With r2SCAN, we obtain for AlCu₄Y₅ in P4/mmm, no. 123 a color coordinate L* of 74, a CIELAB a* of 0.00, a CIELAB yellow-blue coordinate b* of 6 and a C* (CIELAB color) of 6. Calculations on ZnPt₂Cr in I4/mmm, no. 139 with r2SCAN yield a closest Cr–Pt contact distance of 2.70 Å and a closest Pt–Zn contact distance of 2.70 Å. Calculations on Ta₂SnTe₄ in P2₁/c, no. 14 with r2SCAN+rVV10 yield a barycentre of the filled part of the Te 5s band referenced to the Fermi energy of -11.84 eV, a 5p orbital population per Te atom (occupied states) of 4.2 and a barycentre of the filled part of the Te 5p band referenced to the Fermi energy of -3.56 eV. With r2SCAN, we obtain for Zr2PtAu in P21/m a Fermi-level density of states g(EF) in the presence of SOC of 0.64 per eV per atom. With r2SCAN, we obtain for BiNbMg₁₄ in P6̄m2, no. 187 a theoretical VBM–CBM gap of 0.00 eV. With r2SCAN, we obtain for Nb₂SiC in P6₃/mmc, no. 194 a real part of the dielectric function at 633 nm of 2.4 and an optical dielectric constant (imaginary part, 633 nm) of 36. With r2SCAN+rVV10, we obtain for Bi₃Sc₄ in I4̄3d, no. 220 an on-site magnetic moment m_Sc of 0.52 μB and an on-site magnetic moment m_Bi of -0.06 μB. Calculations on NpRb₃Cs₂O₆ in C2/m, no. 12 with r2SCAN yield a b-axis hole effective mass of 2.6 m₀, a hole effective mass mh* at 16° from the (100) normal of 2.9 m₀ and a hole band mass in a direction inclined at 16° to [001] of 6.2 m₀. Calculations on Sn₂MgSb₂ in Cmc2₁, no. 36 with r2SCAN+rVV10 (remark: metallic, and in good metals electrons carry most of the heat) yield a ratio of bulk modulus to shear modulus of 2.49, a speed of longitudinal sound waves of 3.08 km/s, a shear sound velocity of 1.57 km/s, an average sound velocity of 1.76 km/s, a characteristic Debye temperature Θ of 172 K and a minimum lattice thermal conductivity of 0.37 W/(m K). Calculations on MgGeSe2 in P-3m1 with r2SCAN yield an E_hull of 142 meV per atom, a cohesive energy of the solid of 3.39 eV/atom and a crystal density of 4.82 g/cm3. With r2SCAN, we obtain for InRhNiMn in F4̄3m, no. 216 a reflection dip wavelength λ_dip of 410 nm and a dip reflectance of 36 %. Calculations on LuCsSe₂ in R3̄m, no. 166 with r2SCAN+rVV10 yield an effective mass of electrons of 0.44 m₀. With r2SCAN + spin-orbit coupling, we obtain for PaNa₅S₅ in C2/m, no. 12 a r2SCAN band gap with spin-orbit coupling of 1.96 eV. Calculations on Gd3GaS6 in Cmc21 with r2SCAN yield an effective mass of electrons of 1.90 m₀. With r2SCAN, we obtain for SnLa₂O₂S₃ in Pnma, no. 62 a density of states effective mass for electrons of 0.59 m₀, a NC (300 K) of 1.2e+19 per cm³, an energy difference between the first and second conduction bands of 0.11 eV, a mh* of 1.3 m₀, a density-of-states mass md* for holes of 1.5 m₀ and an effective density of states at the valence band edge at 300 K of 4.8e+19 per cm³. With r2SCAN+rVV10, we obtain for C₃₀H₃₄P₂S₂ in P1, no. 1 a density of states effective mass for electrons of 9.9 m₀, a NC (300 K) of 7.9e+20 per cm³, an energy difference between the first and second conduction bands of 0.59 eV, a mh* of 7.9 m₀, a density-of-states mass md* for holes of 7.0 m₀ and an effective density of states at the valence band edge at 300 K of 4.6e+20 per cm³. With r2SCAN+U, we obtain for KMgVF6 in Imma a theoretical minimum direct band gap of 1.92 eV. Calculations on Co₅FrSe₈ in C2/m, no. 12 with r2SCAN yield a closest Co–Se contact distance of 2.33 Å and a closest Fr–Se contact distance of 3.53 Å. With r2SCAN, we obtain for Al₆GaAg₃ in P3̄m1, no. 164 a spectral width of the hyperbolic regime of 0.00 eV and an average imaginary part of the interband relative permittivity (800–2500 nm) of 86. Calculations on RhFeO₄ in P2₁/c, no. 14 with r2SCAN+U yield a K0 of 194 GPa. Calculations on tin-119 Mössbauer spectra of Sn₃Ni₃Mg in R3̄, no. 148 with r2SCAN yield a Sn isomer shift δ (vs. CaSnO₃ or SnO₂) of 1.72 mm/s, a nuclear quadrupole splitting of Sn of 1.21 mm/s, a principal EFG component Vzz at the Sn site of -13.6 ×10²¹ V/m² and an electric field gradient asymmetry η at the tin nucleus of 0.68. Calculations on Ni₂Sb in P4/nmm, no. 129 with r2SCAN yield a Ni 3d PDOS at EF (states/eV/Ni atom) of 0.73, a Sb 5s PDOS at EF (states/eV/Sb atom) of 0.063 and a Sb 5p PDOS at EF (states/eV/Sb atom) of 0.39. Calculations on SrAuSi in P-6m2 with r2SCAN yield a closest Au–Si contact distance of 2.47 Å and a closest Sr–Si contact distance of 3.39 Å. Calculations on InAlBi2 in I-42d with r2SCAN+rVV10 yield a C11 of 60.2 GPa, a C12 of 32.6 GPa, a C13 of 32.8 GPa, a C33 of 60.2 GPa, a C44 of 27.7 GPa and a C66 of 27.6 GPa.